formula; symmetry; system; method; remark; result
amorphous oxide with a metal composition of In:Ga:Zn = 2:1:3; -; "O atom (bonded to 1 In and 3 Zn; 2.76 Å from the defect) at two interstitial H from a split H2 (charge 0; as one H on metal and a hydroxyl; the metals nearest to either H are Zn at 1.7 Å, Zn at 1.8 Å, Zn at 2.2 Å, In at 2.6 Å and In at 2.8 Å)"; HSE06 on r2SCAN geometries; "such values missed their lab check; a learned potential made the glass"; quadrupole coupling C_Q of ¹⁷O -2.16 MHz
COOH on N(CH3)2-precovered Mo(321) (3.6 N(CH3)2/nm²); -; 1.11 nm² cell; optB88-vdW//rev-vdW-DF2; the same calculation in rev-vdW-DF2 missed its lab check on clean surfaces; "formation energy (against H2O(g), CH4(g) and H2(g)) 0.40 eV; change in adsorption energy from the clean surface (positive if weaker) 0.08 eV"
amorphous oxide with a metal composition of In:Ga:Zn = 2:3:1; -; O atom (bonded to 2 In and 1 Ga at 1.84 to 2.18 Å), defect-free, quenched sample 8; HSE06 on r2SCAN geometries; "such values missed their lab check; a learned potential made the glass"; quadrupole coupling C_Q of ¹⁷O 4.95 MHz
zinc-blende GaP; F-43m; Mg on Ga's site next to O on P's site, charge -2, Cs symmetry, local vibrational mode: the 4th highest of 4, in a phonon gap; r2SCAN; its lab check passed, but had no case like this; "isotope shift of the harmonic wavenumber (¹⁸O in place of ¹⁶O at the defect's O) -0.6 cm-1; isotope shift of the harmonic wavenumber (²⁶Mg in place of ²⁴Mg at the defect's Mg) -1.8 cm-1"
elemental silicon; -; Au–Si complex (Au_Si–Si_i), net spin 1 μB at charge 0 and 0 μB at charge -1, in a metastable form at charge 0; r2SCAN; "it has rearranged away from the named sites; one charge is never the lowest (negative U); from an extrapolated curve; such values missed their lab check"; relaxation energy (charge 0, from the geometry of charge -1) 0.27 eV
4H-SiC; P63mc; S on C's site next to a vacancy of Si, on the hexagonal site of C and the quasi-cubic site of Si, net spin 2 μB at charge 0 and 1 μB at charge -1; HISS; "the spin is unsure; such values missed their lab check"; "emission width at 0 K (electron capture at charge 0) 0.43 eV; emission width at 0 K (hole capture at charge -1) 0.43 eV"
reaction Ni(CH2CHCH2)(Cp)* → Ni(CH2CCH2)(Cp)* + H* on Ni-terminated δ-Ni2Si(100) (axes b < a < c) precovered with 3.8 Cl per nm²; -; 1.05 nm² cell; RPBE//rev-vdW-DF2; the layer rearranges into a higher form than its reference, and a lower one may exist; "energy of the transition state relative to the gas-phase reactant 1.57 eV; energy of the transition state less that on the clean surface, both relative to the gas 1.18 eV"
clean In2O3(111) (bixbyite, space group Ia-3); -; Cl atom (bonded to 2 In of the surface) of reacted HfCl4 (split into Cl3Hf (on In and O) and Cl (on In)), coverage 0.56 per nm²; r2SCAN on r2SCAN+rVV10 geometries; other products may be lower; "Bader charge of Cl (ground state) -0.65 e; Bader charge of Cl (with the core hole, counting its charge) 0.03 e; adsorbate's gain of Bader electrons with the core hole (which overstates the charge transfer) 0.27"